Calculated properties

According to r²SCAN, PtCu [P4/mmm] has a ΔEf of -0.15 eV atom⁻¹.